DFT results

Formula; Space group; Functional; Remark; Result
C6H8MnN8O4; No. 58; r2SCAN+rVV10; elastically unstable; "elastic stiffness constant C11 78.7 GPa; elastic stiffness constant C12 6.6 GPa; elastic stiffness constant C13 3.6 GPa; elastic stiffness constant C22 39.3 GPa; elastic stiffness constant C23 22.1 GPa; elastic stiffness constant C33 15.1 GPa"
Ba2Hg3Pd7O14; No. 12; r²SCAN; -; "elastic stiffness constant C44 38.6 GPa; elastic stiffness constant C55 47.2 GPa; elastic stiffness constant C66 22.3 GPa; elastic stiffness constant C15 -2.3 GPa; elastic stiffness constant C25 5.5 GPa; elastic stiffness constant C35 -3.2 GPa"
Hf3Ru4Al; No. 47; r²SCAN; -; "elastic stiffness constant C44 136 GPa; elastic stiffness constant C55 94.2 GPa; elastic stiffness constant C66 92.6 GPa"
C4H8AgNO3S2; No. 14; r2SCAN+rVV10; -; elastic stiffness constant C46 0.7 GPa
LiSn; No. 10; r²SCAN; -; "elastic stiffness constant C44 20.1 GPa; elastic stiffness constant C55 23.0 GPa; elastic stiffness constant C66 19.4 GPa; elastic stiffness constant C15 -0.5 GPa; elastic stiffness constant C25 -3.3 GPa; elastic stiffness constant C35 -3.4 GPa"
Sc2Rh3Ir3B4; No. 10; r²SCAN; -; "elastic stiffness constant C11 398 GPa; elastic stiffness constant C12 194 GPa; elastic stiffness constant C13 143 GPa; elastic stiffness constant C22 396 GPa; elastic stiffness constant C23 200 GPa; elastic stiffness constant C33 408 GPa"
La4PtCu3; Pmm2; r²SCAN; -; "elastic stiffness constant C44 15.9 GPa; elastic stiffness constant C55 4.7 GPa; elastic stiffness constant C66 13.1 GPa"
La6P5; No. 12; r2SCAN+rVV10; -; "elastic stiffness constant C44 49.2 GPa; elastic stiffness constant C55 50.0 GPa; elastic stiffness constant C66 37.4 GPa; elastic stiffness constant C15 -16.6 GPa; elastic stiffness constant C25 16.1 GPa; elastic stiffness constant C35 0.2 GPa"